Computed values

CuPdP2O7 (space group C2); r2SCAN+U; mean spins with what they induce (Cu) 1 μB
MgIn2CrF6 (space group No. 139); r2SCAN+U; mean spins with what they induce (Cr) 4 μB
Ta2CrAl3 (space group No. 166); r2SCAN meta-GGA; mean spins with what they induce (Cr) 2.9 μB
Ba2MnI6 (space group No. 14); r2SCAN+U+rVV10; mean spins with what they induce (Mn) 5 μB
NaGd2CuS4 (space group No. 63); r2SCAN meta-GGA; mean spins with what they induce (Gd) 7 μB
Sc2Co3Si (space group No. 166); r2SCAN meta-GGA; mean spins with what they induce (Co) 0.87 μB
SrAg2NiF6 (space group No. 14); r2SCAN+U; mean spins with what they induce (Ni) 2 μB
B2 europium selenide; r2SCAN+U; mean spins with what they induce (Eu) 6.99 μB
PdSiF6 (space group R-3); r2SCAN meta-GGA; mean spins with what they induce (Pd) 2 μB
TiRuO4 (space group No. 65); r2SCAN meta-GGA; mean spins with what they induce (Ru) 1.76 μB
K2CoPt2S4 (space group No. 12); r2SCAN meta-GGA; mean spins with what they induce (Co) 1 μB
RhPd6Pt5 (space group Immm); r2SCAN meta-GGA; mean spins with what they induce (Rh) 1.24 μB
CaMg14VO16 (space group No. 123); r2SCAN meta-GGA; mean spins with what they induce (V) 2.97 μB
CoAlW2O8 (space group No. 2); r2SCAN meta-GGA; mean spins with what they induce (Co) 2.75 μB
CrV3O10 (space group No. 115); r2SCAN meta-GGA; mean spins with what they induce (Cr) 1 μB
Cs2Ag2MnCl6 (space group No. 12); r2SCAN+U+rVV10; mean spins with what they induce (Mn) 5 μB
Ba2NdMoO6 (space group C2/m); r2SCAN+U; mean spins with what they induce (Mo) 1 μB
Mn(SO4)2·2H2O (space group No. 2); r2SCAN+U+rVV10; mean spins with what they induce (Mn) 3 μB
C2H8Cl2MnN4O2 (space group No. 45); r2SCAN+rVV10; mean spins with what they induce (Mn) 5 μB
BaVOF4 (space group Fdd2); r2SCAN+U; mean spins with what they induce (V) 1 μB
gamma-sodium ferrite; r2SCAN meta-GGA; mean spins with what they induce (Fe) 4.61 μB
GdMoO4 (space group No. 141); r2SCAN+U; mean spins with what they induce (Gd) 7 μB; mean spins with what they induce (Mo) 1 μB
BiMg2MnO6 (space group No. 146); r2SCAN meta-GGA; mean spins with what they induce (Mn) 1.99 μB
K2Co(H2P2O7)2·2H2O (space group No. 2); r2SCAN+U; mean spins with what they induce (Co) 3 μB
SrMnAl3 (space group Pm-3m); r2SCAN meta-GGA (remark: With all its spins parallel, the crystal lies 146 meV per spin above this order in r2SCAN, which is far less than in the model. So its spins don't follow the model, and none of these values can be relied on); mean spins with what they induce (Mn) 1.28 μB
VNiRuGe (space group No. 119); r2SCAN meta-GGA; mean spins with what they induce (V) 0.95 μB
HfVF6 (space group No. 12); r2SCAN+U; mean spins with what they induce (V) 3 μB
LaMgIrO6 (space group No. 149); r2SCAN meta-GGA; mean spins with what they induce (Ir) 1.98 μB
Gd(SeO4)F (space group No. 62); r2SCAN meta-GGA; mean spins with what they induce (Gd) 7 μB
C8H16HgMnN12S8 (space group No. 82); r2SCAN+rVV10; mean spins with what they induce (Mn) 5 μB
CaCuGe2O6 (space group C2/c); r2SCAN+U; mean spins with what they induce (Cu) 1 μB
szmikite (MnSO4·H2O); r2SCAN+U; mean spins with what they induce (Mn) 5 μB